[r2SCAN+rVV10] cation-codoped polar orthorhombic Hf0.5Zr0.5O2 containing Y (3.12% of cation sites) and Ta (3.12% of cation sites), stress-free, one quasi-random Hf15Zr15YTaO64 cell, single domain, axis 1 the long one and 3 along the polarization as counted from fluorite (remark: not checked against measurements): piezoelectric constant e33 = -1.55 C/m², piezoelectric constant e31 = -1.71 C/m², piezoelectric constant e32 = -1.66 C/m², piezoelectric constant e15 = -0.25 C/m², piezoelectric constant e24 = 0.69 C/m²
[rev-vdW-DF2] a 3-layer stack of MoS2 in AbA BcB AbA stacking, sites lettered from the bottom, anions in capitals, doped by two symmetric gates, carriers at 300 K, atoms held fixed (remark: not checked against measurements): share of the carriers on layer 1 from the bottom with 3×10¹³ holes per cm² = 0.22, share of the carriers on layer 2 from the bottom with 3×10¹³ holes per cm² = 0.55, share of the carriers on layer 3 from the bottom with 3×10¹³ holes per cm² = 0.22, share of the carriers on layer 1 from the bottom with 1×10¹³ holes per cm² = 0.20, share of the carriers on layer 2 from the bottom with 1×10¹³ holes per cm² = 0.59, share of the carriers on layer 3 from the bottom with 1×10¹³ holes per cm² = 0.20
[rev-vdW-DF2] AlH2(hfac)* on Rh(111), hfac: hexafluoroacetylacetonate (remark: this method missed its lab check; some starts fell apart, so it may be short-lived): adsorption energy (negative if bound) = -3.08 eV, formation energy (against Al(s), H2O(g), CH4(g), HF(g) and H2(g)) = 5.71 eV
[ωB97M-V/SMD//B3LYP-D4] the aqueous cleavage of the Si-C bond of SiF3-CH3 (a cluster model of a low-k organosilicate) by acid hydrolysis with H3O⁺, 1 further explicit water, etchant at 1 mol/L, associative path (remark: this method missed its lab check; with so few waters the separated reactants lie too high, so the etchant seems too reactive): electronic energy of the reactant complex relative to the separated reactants = -9.7 kJ/mol, electronic energy of the intermediate relative to the separated reactants (adduct) = 20.3 kJ/mol, electronic energy of the second transition state relative to the separated reactants (Si-O forms, Si-C breaks and H transfer) = 153.4 kJ/mol
[TASK on r2SCAN geometries] In-doped Si3Ge (P-4m2, 1.5×10²¹ cm⁻³, 4.17% of Si sites substituted), ordered alloy, periodic array of neutral dopants, site beside 2 Si and 2 Ge, at the undoped r2SCAN lattice, site symmetry mm2, no spin-orbit coupling (remark: not checked against measurements; another form is close in energy, and other methods may prefer it): Fermi level below the valence band edge = 0.420 eV, Fermi level below the conduction band edge = 0.966 eV
[r²SCAN] wurtzite gallium(III) nitride in P63mc, S_N-V_Ga complex, charge -2, atom: S with 3 Ga at 2.24 to 2.25 Å, part of the defect: Bader charge of S (ground state) = -0.89 e
[RPBE on r2SCAN geometries] Ru in P63/mmc, Sb on Ru's site at the coherent twin boundary on (10-11) (remark: not checked against measurements): segregation energy (on the tighter site in the fault plane, negative if bound) = -0.308 eV
[ωB97M-V/SMD//B3LYP-D4 with no outer waters] [MoOF6]²⁻(aq), pentagonal bipyramidal, singlet: intrinsic atomic orbital charge on Mo = 2.17 e, mean intrinsic atomic orbital charge per F ligand = -0.61 e, intrinsic atomic orbital charge on the oxo ligand = -0.53 e
[HSE] diamond cubic silicon in Fd-3m, In_Si-C_i complex, in its lowest form at each charge: change in formation energy at a hydrostatic volume change of -1.5% (charge -1, Fermi level at the valence band top) = 167 meV, change in formation energy at a hydrostatic volume change of +1.5% (charge -1, Fermi level at the valence band top) = -166 meV, change in formation energy at -2% biaxial strain in the (001) plane in the most favourable orientation (charge -1, Fermi level at the valence band top) = -188 meV, change in formation energy at +2% biaxial strain in the (001) plane in the most favourable orientation (charge -1, Fermi level at the valence band top) = -636 meV, change in formation energy at -1% strain under uniaxial stress along [110] in the most favourable orientation (charge -1, Fermi level at the valence band top) = -150 meV, change in formation energy at +1% strain under uniaxial stress along [110] in the most favourable orientation (charge -1, Fermi level at the valence band top) = -191 meV
[scalar-relativistic r2SCAN] isolated neutral Lu–Tl diatomic system, lowest electronic state found: highest occupied orbital energy (1.6 Å apart) = -4.27 eV, highest occupied orbital energy (1.8 Å apart) = -4.25 eV, highest occupied orbital energy (2 Å apart) = -4.28 eV, highest occupied orbital energy (2.2 Å apart) = -4.36 eV, highest occupied orbital energy (2.4 Å apart) = -4.21 eV, highest occupied orbital energy (2.6 Å apart) = -3.97 eV
[HISS] oxygen-vacancy–fluorine complex near the amorphous SiO2/amorphous InGaZnO4 interface (model no. 2), 2.1 Å into the amorphous InGaZnO4 from interface 2 (remark: one site in one model; not checked against measurements): binding energy (positive if bound) relative to a free F atom (charge +1 before and after) = 6.63 eV
[LAK on r2SCAN geometries] amorphous InGaZnO4 of low density (4.75 g/cm³), O atom (bonded to 1 In, 1 Ga and 2 Zn at 1.87 to 2.26 Å), defect-free, quenched sample 8 (remark: such values missed their lab check; a learned potential made the glass): quadrupole coupling C_Q of ¹⁷O = -3.94 MHz